Computed values

| Compound | Symmetry | System | Functional | Remark | Result |
|---|---|---|---|---|---|
| beryllium silicon nitride | Pca21 | - | DFT (r2SCAN) | - | conduction-band density of states effective mass 1.00 m_0; hole density-of-states effective mass 1.79 m_0; minimum energy separation to the next conduction band for states near the CBM 0.19 eV; m*_e along the lightest axis 0.44 m_0; heaviest principal electron mass 0.90 m_0; abs(E_c↑ − E_c↓) 0.00 eV |
| Mo2CoAs3 | Pnma | - | DFT (r2SCAN) | - | formation energy from the elements -0.22 eV atom⁻¹ |
| Ti12Ga4Sn3C8 | R3m | - | DFT-PBEsol | - | formation energy from the elements -0.69 eV atom⁻¹ |
| ScAlTe3 | Cmc21 | - | DFT (r2SCAN) | - | formation energy from the elements -1.00 eV atom⁻¹ |
| cristobalite-type boron arsenate | - | - | r2SCAN+rVV10 | - | formation energy from the elements -1.87 eV atom⁻¹ |
| La3AlBr3 | I4132 | (110) facet | DFT (r2SCAN) | on (110), with the saddle 0.14 eV below the gas | dissociative adsorption barrier of gas-phase H2 (r2SCAN) 0 eV |
| zinc tin nitride | P-4m2 | - | hybrid DFT (HSE06) | - | calculated electronic band gap 1.10 eV |
| Eu2Pd6Si | R-3m | (0001) facet | DFT (r2SCAN) | - | E_surf 1.16 J/m2 |
| NaNb3N4 | P63/mmc | - | DFT (r2SCAN) | - | largest atomic magnetic moment 0.28 μ_B; magnetic polarization J 0.00 T; absolute spin polarisation at the Fermi level 0.00 % |
| Zn2Ni11O13 | Immm | - | HSE06 (on a learned potential's structures, which DFT didn't relax again where its forces were small, with any size correction from that potential's own relaxations, and in HSE06's lattice) | here with no correction for the supercell's size | O vacancy migration barrier along the lowest-energy path (HSE06) 2.09 eV |
| NaAlSiTeSe2S | P1 | - | r2SCAN+rVV10 | - | calculated electronic band gap 2.30 eV |
| V3B4 | Immm | (001) facet | DFT (r2SCAN) | - | E_surf 3.80 J/m2 |